Simulation summary

the reaction Si3H8* + F* → SiH3SiH2SiH2* + HF* on Si-terminated Mo3Si(110) precovered with 14.8 F per nm², 1.35 nm² cell by rev-vdW-DF2 (remark: this method missed its lab check on clean surfaces' barriers; the surface itself rearranges; the layer rearranges into a lower form than its reference; it may split as it lands; the layer has a lower arrangement that the search missed; the barrier may be too high, as the path starts above the reactants' lowest state; the layer rearranges into a higher form than its reference, and a lower one may exist; may include a further rebuilding of the surface) -> activation energy relative to the separately adsorbed reactants 2.43 eV
amorphous mixed oxide of indium, gallium and zinc in the atomic proportions 5:1:6, O atom (bonded to 1 In and 2 Ga; 3.66 Å from the defect) at interstitial H (charge +1; as a hydroxyl; nearest metals Zn at 2.4 Å, Zn at 2.4 Å, In at 2.6 Å, Ga at 2.7 Å and In at 2.9 Å) by HSE06 on r²SCAN geometries (remark: such values missed their lab check; a learned potential made the glass) -> ¹⁷O C_Q 5.75 MHz
reaction CH3OH* → CH3* + OH* on Ru(0001) precovered with 1.9 chd per nm², 1.59 nm² cell, chd: 1,3-cyclohexadiene by harmonic transition-state theory on RPBE//rev-vdW-DF2 (remark: a structure isn't fully relaxed) -> log10 of the backward rate constant in site⁻¹ s⁻¹ at 300 °C and unit coverages -3.2, log10 of the reactive sticking probability at 300 °C, assuming no blocking by the layer -15.0
amorphous In-Ga-O with In:Ga = 1:5, O atom (neighbours Ga at 1.81 Å (which has 4 O), Ga at 1.84 Å (4 O), In at 2.25 Å (6 O)), defect-free quenched configuration #8, spectral broadening 1 eV, measured ZnO peak used as the energy calibration standard by r²SCAN with a full core hole (remark: not checked against measurements; a learned potential made the glass) -> O K-edge XAS peak cross-section (1st of 2 peaks) 0.90 Mb, σ_abs at O K-edge peak 2 of 2 1.17 Mb
monoclinic hafnium oxide, W–Sc complex (W_Hf–Sc_Hf), charge +2, spin 1/2, about C1 symmetry, nucleus: O with 3 Hf at 2.04 to 2.18 Å, 2.74 Å from the atom with the most spin by DD-PBE0 on HSE06 geometries -> isotropic ¹⁷O hyperfine constant A_iso -9.04 MHz, anisotropic ¹⁷O hyperfine coupling constant b (A∥ = a + 2b) -9.49 MHz, net unpaired spin inside the atomic Voronoi polyhedron 0.054 electrons
4H-silicon carbide, F–C complex (F_C–C_Si), 4H polytype, -3 charge state, Si site with 4 C neighbors at 1.89–1.90 Å by r2SCAN meta-GGA -> net Bader charge of one carbon atom located 1.4 Å from the centre of the defect -1.50 e, net Bader charge of one carbon atom located 2.4 Å from the centre of the defect -2.61 e, mean Bader charge on 2 C atoms at 2.5 Å from the defect centre -2.62 e, mean Bader charge on 3 Si atoms at 2.6 Å from the defect centre 2.74 e, net Bader charge of one silicon atom located 3.0 Å from the centre of the defect 2.74 e, mean Bader charge on 3 Si atoms at 3.1 Å from the defect centre 2.74 e
diamond cubic silicon (Fd-3m, cubic), H–Au complex (H_i–Au_Si), charge-state-specific ground-state geometry by DD-r²SCAN -> relaxation volume at charge +1, Fermi level at the top of the valence band 6.5 Å^3, relaxation volume for q = +1, EF at the CBM 3.7 Å^3, (dE_f/dε_∥)_min over orientations, (001) biaxial strain, tension positive, q = +1, EF = E_VBM -182 meV/%, maximum dE_f/dε over defect orientations for biaxial tensile strain in the (001) plane, q = +1, EF at the VBM 15 meV/%, strain derivative of the defect formation energy for uniaxial stress along [110] (tensile strain positive), charge state +1, EF at the VBM, minimum over defect orientations -125 meV/%, maximum strain derivative of the defect formation energy over orientations, uniaxial tension along [110], charge state +1, Fermi level at the VBM 20 meV/%
α-quartz SiO2 (P3221), Hf on Si's site next to interstitial Cu, charge 0, spin 1/2, about C1 symmetry, nucleus: Hf with 4 O at 1.93 to 1.98 Å and 1 Cu at 2.61 Å, part of the defect, 2.61 Å from the atom with the most spin by r²SCAN on HSE06 geometries (remark: this charge is never the stable one) -> net unpaired spin inside the atomic Voronoi polyhedron 0.178 electrons
clean (101) face of TiO2 in the anatase structure, C atom (bonded to 3 H and Al; C-Al 1.95 Å) of intact adsorbed AlMe2Cl, surface coverage 0.86 nm⁻² by HSE06 ΔSCF on r²SCAN+rVV10 geometries (remark: its lab check passed, but had no case like this) -> C 1s BE (vs. E_vac of the adsorbate-free surface, one-point calibration to experiment) 288.34 eV
wurtzite aluminum nitride, vacancy–Zn complex (V_Al–Zn_Al), overall spin moment 3 μB when the defect charge is -1, 2 μB when it is -2 by HISS (remark: the spin is unsure; the pair isn't bound at some charges; such values missed their lab check) -> vertical photoluminescence energy for electron capture at charge -1 3.00 eV, vertical photoionization energy for electron emission from charge state -2 4.66 eV, vertical luminescence energy for valence-band hole capture, initial defect charge -2 1.96 eV, vertical optical ionization energy, hole to the valence band, initial charge state -1 3.61 eV
Co (Fm-3m), free-standing 1.1 nm thick (110) film, 9 atomic layers, 300 K, current along [1-10] by RPBE on rescaled PBEsol geometries (remark: not checked against measurements; a lower magnetic state may have been missed) -> width-normalized ballistic conductance 19.2 G₀/nm, area-normalized ballistic conductance 1.32 ×10¹⁵ S/m², area-normalized ballistic conductance relative to bulk 0.827, conductivity relative to bulk at the same constant relaxation time 0.838, percentage of ballistic conductance carried by majority-spin electrons 42 %
uncovered (100) face of Si0.5Ge0.5, reconstructed into asymmetric dimers with primitive (2×2) periodicity, surface Si atom (bonded to Si and 2 Ge, and to N of the adsorbate; 0.5 Å below the adsorbate-free surface's top heavy atom) beside reacted Sn(NMe2)4 (split into C6H18N3Sn (on Ge and Si) and C2H6N (on Si)), surface coverage 0.82 nm⁻² by PBEsol ΔSCF on r²SCAN+rVV10 geometries (remark: its lab check passed, but had no case like this; one random arrangement of the alloy; other products may be lower) -> Si 2p3/2 BE (vs. E_vac of the adsorbate-free surface, one-point calibration to experiment) 104.70 eV, Si 2p3/2 binding energy shift relative to the substrate peak 0.41 eV
SiF3I* → SiF2I* + F* on Si-terminated HfSi(210) (b < c < a) by rev-vdW-DF2 (remark: this method missed its lab check; only an estimate, as no saddle converged) -> activation energy from the adsorbed reactant 0.43 eV, Ea,app (from the gas-phase reactant) -0.27 eV
anatase-phase TiO2 in which 1 La and 1 V replace Ti atoms in a cell of 16 formula units, stress-free P1 structure, lowest-energy arrangement identified, parent anatase axes, a ≤ b by PBEsol on r²SCAN+rVV10 geometries (remark: not checked against measurements) -> ⟨Z*aa⟩ of La 4.74 e, mean Born effective charge Z*bb of La 3.94 e, mean lanthanum Born dynamical charge along c 4.88 e, ⟨Z*aa⟩ of O -3.11 e, mean Born effective charge Z*bb of O -2.98 e, mean oxygen Born dynamical charge along c -2.77 e
zincblende gallium phosphide, Zn–O complex (Zn_Ga–O_P), charge -1, spin 1/2, about Cs symmetry, nucleus: P with 4 Ga at 2.35 to 2.39 Å, 2.39 Å from the atom with the most spin by DD-PBE0 on HSE06 geometries (remark: this charge is never the stable one) -> net unpaired spin inside the atomic Voronoi polyhedron 0.055 electrons
alpha-alumina, H–C complex (H_i–C_O), overall spin moment 1 μB when the defect charge is -2, 0 μB when it is -3 by r2SCAN meta-GGA (remark: one charge is never the lowest (negative U); the pair isn't bound at some charges; the carrier changes its orbital on the way; from an extrapolated curve; such barriers missed their lab check, and real ones can be far lower) -> classical barrier for hole capture at charge state -3 (configuration-coordinate diagram) 0.76 eV
polar o-phase (Pca21) ZrO2 (011) film with 8 layers of metal ions and vacuum on both sides, polarization along c, 2 OH⁻ adsorbed on the positive surface and 2 H⁺ on the negative surface per 38 Å² cell by one-shot HSE06 on r²SCAN+rVV10 orbitals and geometries (remark: not checked against measurements; includes the effect of the field from its faces' net charge; the bare film is only metastable; it may have no barrier to the lower form; only metastable) -> reaction energy relative to the bare film per pair of charges added to the surfaces, with uptake of H2O (negative if favorable) -1.345 eV
cubic diamond (carbon), O–Be complex (O_C–Be_C), charge -1, Cs symmetry, atom: the defect's Be, with 1 O and 3 C as neighbours by RPBE at r²SCAN's lattice -> Einstein frequency along the stiffest axis (all other atoms fixed) 1001 cm-1
amorphous mixed oxide of indium, gallium and zinc in the atomic proportions 2:1:3, O atom (bonded to 2 In and 2 Zn; 2.71 Å from the defect) at an O vacancy with one H 3.7 Å away (charge +1; as H on metal; the missing O was bonded to 3 In and 2 Zn; the metals nearest to the vacant site are Zn at 2.2 Å, In at 2.2 Å, In at 2.3 Å, In at 2.5 Å and Zn at 2.5 Å) by r2SCAN meta-GGA (remark: such values missed their lab check; a learned potential made the glass) -> ¹⁷O C_Q 2.53 MHz, asymmetry parameter of the nuclear quadrupole interaction 0.80
homogeneous gas reaction in which RuHCl(CO)3 and SiH4 swap ligands to yield RuH2(CO)3 and SiH3Cl by PW6B95-D3(BJ)//ωB97X-D3(BJ) (remark: not checked against measurements) -> H(products) − H(reactants) at 298 K 8.1 kJ mol⁻¹
hexagonal La2O3 (P-3m1), Si on La's site next to Sr on La's site, charge +1, spin 1/2, about C1 symmetry, nucleus: O with 5 La at 2.61 to 2.81 Å and 3 O at 2.80 to 2.98 Å, with the most spin by r²SCAN on HSE06 geometries (remark: a lower, rearranged state exists; in a test radical the isotropic part was over 25% off the all-electron value) -> isotropic ¹⁷O hyperfine constant A_iso -90.8 MHz, anisotropic ¹⁷O hyperfine coupling constant b (A∥ = a + 2b) -116 MHz
isolated Pt(ads) on biaxially strained Al(111) (ε = −1.5%, compressive) by r²SCAN+rVV10 -> d_min(adatom–Al) at the lowest-energy adsorption site 2.36 Å, vertical distance above the outermost atom of the clean surface, at the minimum-energy site 1.65 Å, magnitude of the adatom's Hirshfeld magnetic moment (spin only) at the lowest-energy site 0.00 μ_B, ΔE_hcp-fcc 0.080 eV
P_Si near the Si2N2O/Si(001) interface, in the silicon, 3.5 Å away from interface 1 by TASK (remark: one site in one model; one charge is only metastable; includes a wider rearrangement of the stack; an unsure charge correction; the same calculation in HSE06 missed its lab check) -> +1/0 trap level above the silicon valence band edge 1.19 eV
solid Sr(C13H23)2(thf) (C13H23 has SMILES C=C(C=C([CH2-])C(C)(C)C)C(C)(C)C), molecular crystal, space group P-1, 4 formula units per primitive cell by rev-vdW-DF2 -> average length of the Sr–O bonds 2.540 Å, average length of the Sr–C bonds 2.888 Å, nearest C–H distance between neighboring molecules 2.58 Å, shortest intermolecular hydrogen–hydrogen contact distance 2.03 Å, shortest intermolecular carbon–carbon contact distance 3.57 Å